[rev-vdW-DF2//r2SCAN+rVV10] CrF3(01-12) at its fivefold site, vacancy left by removing a top Cr atom (originally bonded to 5 F) and 3 F, 1.27 nm² cell (remark: not checked against measurements; includes a rearrangement of the surface; its electronic state is in doubt): change in energy once the other metal atoms can change sites = -1.21 eV